r2SCAN+rVV10 run on BaHgS2 (Pmc21, No. 26) finished: conduction-band effective mass along a = 0.23 m_0, electron effective mass m_e* along the b direction = 0.56 m_0, electron effective mass m_e* along the c direction = 0.66 m_0
r2SCAN+U run on C2KO6V (P-1, No. 2) finished: conduction-band effective mass at 3° from the a axis = 2.2 m_0, electron effective mass at 13° from the normal to the ac plane = 14 m_0
r2SCAN+rVV10 run on CrSe4V (P-6m2, No. 187) finished: ab-plane effective electron mass = 1.1 m_0, electron effective mass m_e* along the c direction = 9.1 m_0
r2SCAN+rVV10 run on DyH2I4Nd (P-6m2, No. 187) finished: ab-plane effective electron mass = 1.4 m_0, electron effective mass m_e* along the c direction = 0.69 m_0
r2SCAN+rVV10 run on Ag2RbSbSe4 (I-42m, No. 121) finished: ab-plane effective electron mass = 0.18 m_0, electron effective mass m_e* along the c direction = 0.26 m_0
r²SCAN run on Ce2Na3S6Sc (C2/m, No. 12) finished: electron effective mass at 4° from [101] = 0.96 m_0, electron effective mass m_e* along the b direction = 1.0 m_0, electron effective mass at 4° from [10−1] = 1.3 m_0
r2SCAN+U+rVV10 run on Cl6FeIr (P-31c, No. 163) finished: ab-plane effective electron mass = 30 m_0
r²SCAN run on As2BaMn2 (I4/mmm, No. 139) finished: ab-plane effective electron mass = 0.29 m_0, electron effective mass m_e* along the c direction = 0.97 m_0
r2SCAN+U run on C2CoNaO6 (R-3, No. 148) finished: ab-plane effective electron mass = 8.0 m_0
r2SCAN+rVV10 run on I6Li2Pt (R-3, No. 148) finished: ab-plane effective electron mass = 1.4 m_0, electron effective mass m_e* along the c direction = 1.5 m_0
r2SCAN+rVV10 run on LiZnI3 (P-1) finished: electron effective mass at 21° from [10−1] = 0.55 m_0, electron effective mass at 8° from the normal to the ac plane = 0.84 m_0, electron m* at 23° relative to the c axis = 1.1 m_0
r2SCAN+rVV10 run on MnNdRbTe3 (Cmcm, No. 63) finished: conduction-band effective mass along a = 1.1 m_0, electron effective mass m_e* along the c direction = 1.5 m_0, electron effective mass m_e* along the b direction = 5.5 m_0
r2SCAN+rVV10 run on Ce2ErK3S6 (C2/m, No. 12) finished: electron effective mass m_e* at 2° from the (001) normal = 1.2 m_0, conduction-band effective mass at 2° from the a axis = 1.6 m_0, electron effective mass m_e* along the b direction = 1.7 m_0
r²SCAN run on Cr2VSe4 (C2/m) finished: electron effective mass m_e* along the b direction = 1.1 m_0, electron effective mass m_e* at 27° from the (001) normal = 1.4 m_0, electron effective mass at 8° from [10−1] = 3.3 m_0
r²SCAN run on O3SrZr (P4/mbm, No. 127) finished: ab-plane effective electron mass = 0.73 m_0, electron effective mass m_e* along the c direction = 0.39 m_0
r2SCAN+rVV10 run on AgBiO2 (P21/m, No. 11) finished: effective electron mass along c* = 0.40 m_0, electron effective mass m_e* along the b direction = 0.52 m_0, conduction-band effective mass along a = 0.54 m_0